The Ag_Zn defect in Zn3Ga5 (space group R-3m) (1 in 12) was studied in MACE-MPA-0 (machine-learned potential), where its ΔE_sub equals -0.06 eV.

The Cd_Ni defect in Ni2In3 (space group P-3m1) (1 in 12) was studied in hybrid DFT (HSE06), where its ΔE_sub equals 1.17 eV.

Within hybrid DFT (HSE06), Zr substituting for Sc in BaScAu (space group P4/nmm) (1 in 8) (remark: doubtful: it includes the strain energy of another functional's geometry) is found to have a ΔE_sub of 0.50 eV.

Re substituting for Sn in Ca2SnO4 (space group Pbam) (1 in 4) was studied in PET-OMat-S+D3(BJ) (machine-learned potential), where its ΔE_sub equals 2.08 eV.

Within rev-vdW-DF2, the As_S defect (5-fold site) in SrYCuS3 (space group Cmcm) (1 in 18) (remark: doubtful: it includes the strain energy of another functional's geometry) is found to have a ΔE_sub of 2.93 eV.

The Hf_Zr defect (9-fold site) in Zr2Ni2Si3 (space group P21/m) (1 in 8) was studied in DFT-LDA (remark: doubtful: it includes the strain energy of another functional's geometry), where its ΔE_sub equals 0.40 eV.

Ni substituting for Si in Fe5Si3 (space group P63/mcm) (1 in 12) was studied in MS-PBEl (remark: doubtful: it includes the strain energy of another functional's geometry), where its ΔE_sub equals 1.32 eV.

The Nb_Sc defect in ScZrRuIr (space group F-43m) (1 in 8) was studied in PET-OMAD-S (machine-learned potential), where its ΔE_sub equals 1.41 eV.

The In_Pb defect (site 1 of 2) in Pb7SnS8 (space group I4/mmm) (1 in 14) was studied in DFT-LDA (remark: doubtful: it includes the strain energy of another functional's geometry), where its ΔE_sub equals 0.31 eV.

The Al_Si defect (6-fold site) in Sn2GeSi3N8 (space group C2/m) (1 in 6) was studied in SevenNet-0 (machine-learned potential), where its ΔE_sub equals -0.44 eV.

The Ir_Al defect (11-fold site) in Cu2Al3 (space group P-3m1) (1 in 18) was studied in SevenNet-0 (machine-learned potential), where its ΔE_sub equals -1.54 eV.

Within hybrid DFT (HSE06), the Zn_Si defect in VSi2 (space group P3212) (1 in 18) is found to have a ΔE_sub of 1.25 eV.

The Cd_Zn defect in Hf4ZnGaN2 (space group P-6m2) (1 in 4) was studied in DFT (PBEsol), where its ΔE_sub equals 0.21 eV.

Within DFT (PBEsol), Ga substituting for V in α-Sr2VO4 (space group I4/mmm) (1 in 5) is found to have a ΔE_sub of 1.94 eV.

Within hybrid DFT (HSE06), vanadium incorporated on the chromium sublattice in scheelite-type SrCrO4 (1 in 4) is found to have a ΔE_sub of -0.93 eV.

The Hg_In defect (14-fold site) in LaY2In3 (space group P4/mmm) (1 in 12) was studied in MACE-MPA-0 (machine-learned potential), where its ΔE_sub equals 0.00 eV.